Calculated properties

We ran r²SCAN on anatase TiO2 (I41/amd) with W at 6.25% of the Ti positions and a dopant density of 1.8 × 10²¹ /cm³ (periodic array of neutral dopants, at the undoped r2SCAN lattice, no spin-orbit coupling) (remark: the same calculation in HSE06 missed its lab check) and found that its calculated electron-induced band gap change in the pristine host (jellium model, equal carrier density) is 0.171 eV, its optical effective mass m*_opt of the dopant-free host with as many extra electrons and a uniform neutralizing background is 1.48 m_e and its unscreened ħω_p (undoped host, same electron count, jellium background) is 1.84 eV. We ran harmonic transition-state theory on RPBE//rev-vdW-DF2 on the reaction Ni(CH2CHCH2)(Cp)* → Ni(Cp)* + CH2CHCH2* on Ni-terminated δ-Ni2Si(100) (axes b < a < c) precovered with 3.8 Cl per nm² (1.05 nm² cell) (remark: the barrier may be too high, as the path starts above the reactants' lowest state; the layer rearranges into a higher form than its reference, and a lower one may exist; may be too fast, as any rise to the separated fragments isn't counted) and found that its base-10 logarithm of the reaction probability per incident gas molecule at 300 °C, if not blocked by the layer is -10.8. When the Al_Si–Si_N complex in β-silicon nitride (on the N site with 3 Si neighbours at a mean 1.74 Å, net spin 0 μB at charge 0 and 1 μB at charge -1, in a metastable form at charge 0) is calculated with HSE (remark: one charge is never the lowest (negative U); the pair isn't bound at some charges; such energies were too low in their lab check), the E_em for electron capture at q = 0 (vertical, if radiative) is 1.27 eV, the vertical defect-to-conduction-band transition energy, initial charge -1 is 3.92 eV, the vertical emission energy for radiative capture of a hole by the defect in charge state -1 is 1.85 eV and the vertical absorption energy for exciting a valence band electron to the defect at charge 0 is 4.50 eV. We ran r²SCAN ΔSCF on HSE06 geometries on an O atom (bonded to 1 O at 1.44 Å, 1 In at 2.13 Å and 1 Hf at 2.34 Å; bonded to the added In; 1.3 Å into the amorphous HfO2 from the interface) at In on Hf's site (charge +1; 0.6 Å into the amorphous HfO2 from the interface) in a stack of a-HfO2 on a-InGaZn4O7 (remark: atoms' shifts narrowly missed their lab check; one small model of the interface; includes a wider rearrangement of the stack) and found that its E_B(O 1s, with defect) − E_B(O 1s, same atom without defect) is 2.81 eV. We ran r²SCAN with half a core hole on an O atom (neighbours Ga at 1.81 Å (which has 4 O), Ga at 1.95 Å (5 O), In at 2.22 Å (6 O); 2.66 Å from the defect) at an O vacancy (charge 0; the missing O was bonded to 1 In and 3 Ga; nearest metals Ga at 1.6 Å, Ga at 1.7 Å, Ga at 2.3 Å, In at 2.7 Å and Ga at 3.2 Å) in amorphous In-Ga-O with In:Ga = 1:2 (1 eV broadening, energy scale calibrated to ZnO's measured peak) (remark: not checked against measurements; a learned potential made the glass) and found that its absolute height of the 1st of 4 peaks in the oxygen K-edge absorption spectrum is 0.88 Mb, its O K-edge XAS peak cross-section (peak 2 of 4) is 1.05 Mb, its O K-edge absorption cross section at the 3rd of 4 peaks is 0.89 Mb and its oxygen K-edge X-ray absorption cross section at peak 4 of 4 is 0.48 Mb. We ran LC-ωPBE on an In DB (neighbors: 2 As, 1 O) near the Al2O3/InAs(001) interface (In-terminated InAs) (0.7 Å into the InAs from interface 2, the lower cation-terminated (001) face of InAs against Al2O3, total charge 0, reaction: In• + H2O → In-OH + H) (remark: one path at one site in one model; the released atom ends up bonded, not free; an end point may not be fully relaxed; the products have a lower arrangement; not checked against measurements) and found that its final-state energy relative to the isolated neutral dangling bond and gas-phase H2O is 1.66 eV. We ran harmonic transition-state theory on r²SCAN+rVV10//rev-vdW-DF2 on Si2H6* decomposition to 2 SiH3* on the acetylacetonate-covered Ir(111) surface (3.1 ligands/nm²) (1.61 nm² cell, acac: acetylacetonate) (remark: the same calculation in rev-vdW-DF2 missed its lab check on clean surfaces' barriers; a bond is so stretched that an adsorbate may be little more than its pieces; the layer rearranges into a higher form than its reference, and a lower one may exist; the layer has a lower arrangement that the search missed; the search may have missed a lower arrangement of the layer; the path may rise further; only an estimate, as no saddle converged) and found that its log10 of the backward rate constant in site⁻¹ s⁻¹ at 300 °C and unit coverages is -25.3. When Cu(iPr-amd) adsorbed on Al/Cu-terminated η2-CuAl(001) (axes b < c < a) (iPr-amd: N,N'-diisopropylacetamidinate) is calculated with optB88-vdW//rev-vdW-DF2 (remark: the same calculation in rev-vdW-DF2 missed its lab check on binding energies), the harmonic ΔG_ads at 200 °C, 10 Pa is -2.84 eV, the harmonic ΔG_ads at 300 °C, 10 Pa is -2.52 eV and the harmonic ΔG_ads at 400 °C, 10 Pa is -2.21 eV. When Ru_Al in wurtzite aluminum nitride (space group P6_3mc, no. 186) (charge -1, spin 1, about C3v symmetry, nucleus: N with 3 Al at 1.86 Å and 1 Ru at 2.13 Å, 2.13 Å from the atom with the most spin) is calculated with r²SCAN on HSE06 geometries (remark: the ground state is unsure; in a test radical the isotropic part was over 25% off the all-electron value), the a_iso(¹⁴N) is -1.05 MHz and the nitrogen-14 anisotropic hyperfine parameter (A∥ − a)/2 is -0.79 MHz. When solid Mn(hfac)2(C3H6O)2 (C3H6O has SMILES CC(C)=O) (molecular crystal, space group Cc, an ordered model of a disordered crystal) is calculated with rev-vdW-DF2 (remark: this method missed its lab check on differences between like compounds), the vibrational zero-point energy of the vapour relative to the solid is -5.1 kJ/mol. When a near-interface V_Ga at the Al2O3/In0.5Ga0.5As(001) interface, As-terminated (2.4 Å into the In0.5Ga0.5As from interface 1, the upper As-terminated (001) face of In0.5Ga0.5As against Al2O3, at a site bonded to 4 As) is calculated with r²SCAN (remark: one site in one model; shallow levels aren't counted; includes a wider rearrangement of the stack), the thermodynamically stable charge state for all Fermi levels in the In0.5Ga0.5As gap is -1 e. We ran DD-PBE0 on HSE06 geometries on the Si_Ga–H_i complex in zinc-blende gallium(III) phosphide (charge +1, spin 1/2, about C3v symmetry, nucleus: Ga with 4 P at 2.34 to 2.35 Å, 2.34 Å from the atom with the most spin, mean of 3 alike) (remark: this charge is never the stable one; the isotropic part lacks core polarization) and found that its A_iso(⁶⁹Ga) is -26.3 MHz and its axial hyperfine coupling constant b of ⁶⁹Ga (with A∥ = a + 2b) is -1.23 MHz. When an O atom (bonded to 2 In and 2 Zn; 2.61 Å from the defect) at interstitial H (charge -1; as H on metal; nearest metals Zn at 1.6 Å, In at 2.2 Å, Zn at 2.4 Å, In at 3.1 Å and Zn at 3.1 Å) in amorphous In-Zn-O with In:Zn = 1:2 is calculated with HSE06 on r²SCAN geometries (remark: such values missed their lab check; a learned potential made the glass; usually not the lowest form at this charge), the electric quadrupole coupling constant C_Q of the O-17 nucleus is -3.14 MHz. We ran PBEsol on r²SCAN geometries on the recoil ejection of S from the surface of initially bare monoclinic HfO2(-111), then modified (O replaced by S: 0.8 per nm²) (kick along the outward normal to the S atom, which has 3 S-Hf bonds to the surface and is outermost, 1.31 nm² cell at 0 K) (remark: not checked against measurements) and found that its rigid dissociation energy for loss of neutral S (no atoms relaxed) is 7.99 eV. When an O atom (neighbours Ga at 1.80 Å (which has 4 O), Zn at 1.91 Å (4 O), Ga at 1.97 Å (4 O); 2.47 Å from the defect) at interstitial H (charge -1; as H on metal; nearest metals Ga at 1.6 Å, Zn at 2.1 Å, In at 2.8 Å, Zn at 3.0 Å and Zn at 3.2 Å) in a-InGaZnO (In:Ga:Zn = 1:2:1) is calculated with HSE06 ΔSCF on r²SCAN geometries (remark: not checked against measurements; a learned potential made the glass; usually not the lowest form at this charge; without the cell's charged background, about 0.2 eV higher per unit of positive charge), the E_B(O 1s) − ⟨E_B(O 1s, defect-free film)⟩ is -0.25 eV. We ran HISS + one-dimensional multiphonon theory with HSE06 coupling on Tc_Ti in rutile titania (net spin 2 μB at charge +1 and 3 μB at charge 0) (remark: the carrier changes its orbital on the way; depends on the cell's size; the host also self-traps holes; from an extrapolated curve; depends on where the coupling is taken; such values missed their lab check badly, and real capture can be far faster) and found that its σ_p(T = 300 K) for direct multiphonon capture of a hole at a defect of charge 0 is 1.2e-19 cm². When the aqueous conversion of [Sn(NH3)(H2O)4]²⁺ (roughly square pyramidal, singlet) to [Sn(NH3)(H2O)5]²⁺ (pentagonal pyramidal, singlet) (balanced by liquid water) is calculated with ωB97M-V/SMD//B3LYP-D4 with no outer waters (remark: not checked against measurements), the ΔG° at 25 °C is 3.9 kJ/mol. When the reaction RuCl4(g) + 2 H2O(g) → Ru(s) + O2(g) + 4 HCl(g) is calculated with rev-vdW-DF2 (remark: this method missed its lab check, putting depositions too far uphill), the electronic reaction energy ΔE_r is 2.93 eV, the ΔG_rxn (200 °C, each gas at 1 bar) is 1.45 eV, the ΔG_rxn (300 °C, each gas at 1 bar) is 1.21 eV and the ΔG_rxn (400 °C, each gas at 1 bar) is 0.97 eV. We ran r²SCAN-D4//ωB97X-D3(BJ) on the gas-phase protolysis Sc(N(CH3)2)3 + HBr → Sc(N(CH3)2)2Br + HN(CH3)2 (remark: the same calculation in ωB97M-V missed its lab check on transition metals' reaction enthalpies) and found that its 298 K reaction enthalpy is -133.0 kJ/mol. We ran HSE06-D3(BJ)//r²SCAN+rVV10 on the etch step (*Si)3CH + CH3(g) → (*Si)3C• + CH4(g) (CH3• taking H) on 4H-SiC(000-1) surface with each topmost C atom terminated by one H atom (0.98 nm² cell) (remark: this method missed its lab check on barriers; on the hexagonally stacked one of this polytype's two terraces; semilocal DFT tends to lower or remove radicals' barriers) and found that its forward barrier from the adsorbed state is 0.31 eV, its TS energy relative to isolated reactants is 0.16 eV, its ΔE‡_rev (adsorbed products → TS) is 0.62 eV and its overall activation energy (maximum energy rise from any state to any later state, desorption included) is 0.31 eV. We ran r²SCAN ΔSCF on HSE06 geometries on an N atom (bonded to 1 N at 1.26 Å and 2 Ga at 2.01 to 2.11 Å; 1.6 Å from the defect's centre; 4.6 Å into the GaN from the interface at the Ga face (0001) of GaN) at a Ga vacancy (charge +3; 6.1 Å into the GaN from the interface at the Ga face (0001) of GaN) in a stack of Al2O3 film on the GaN(0001) substrate (remark: atoms' shifts narrowly missed their lab check; one small model of the interface; the glass has partly ordered; atoms move off their sites) and found that its E_B(N 1s, with defect) − E_B(N 1s, same atom without defect) is 2.67 eV. We ran r²SCAN+rVV10 on amorphous Si2N2O with 1.7 NH2/nm², 3.4 OH/nm² and 3.4 NH/nm², after uptake of 6.8 HCl/nm² (1.18 nm² cell) (remark: a rebuilt layer, which a real surface needn't reach; from a provisional projection; one patch of a glass that a learned potential made; the starting surface has a lower form) and found that its average ICOHP of the Cl-Si bonds for added Cl coordinated to 1 Si is -7.88 eV and its ⟨ICOBI⟩(Cl–Si), added Cl, CN_Si = 1 is 0.88. We ran rev-vdW-DF2 on a bilayer of GaSe-type GaInSe2 (Se-In-Ga-Se from the bottom) on GaSe-type GaInSe2 (Se-Ga-In-Se from the bottom) in AbbA BccB stacking (sites lettered from the bottom, anions in capitals) (remark: not checked against measurements) and found that its electrostatic potential of the top vacuum region relative to the bottom one is -12.7 mV, its frequency of the shearing vibration between rigid layers is 12.5 cm⁻¹, its LB mode frequency (rigid-layer approximation) is 23.8 cm⁻¹ and its difference in mean electrostatic potential at the atomic sites (upper layer minus lower) is -13.2 mV. When the reaction Al(CH3CH(CH2)CH3)2* + ZrCpCl3* → Al(CH3CH(CH2)CH3)2Cl* + ZrCpCl2* on Al-terminated D023-ZrAl3(110) is calculated with harmonic transition-state theory on r²SCAN+rVV10//rev-vdW-DF2 (remark: the same calculation in rev-vdW-DF2 missed its lab check on barriers; only an estimate, as no saddle converged), the log₁₀(k_1/s⁻¹), forward step, per site with θ = 1 for each adsorbed reactant, T = 200 °C is 9.1, the log₁₀(k_1/s⁻¹), forward step, per site with θ = 1 for each adsorbed reactant, T = 300 °C is 9.7, the log₁₀(k_1/s⁻¹), forward step, per site with θ = 1 for each adsorbed reactant, T = 400 °C is 10.2 and the log10 of the backward rate constant in site⁻¹ s⁻¹ at 300 °C and unit coverages is 6.3.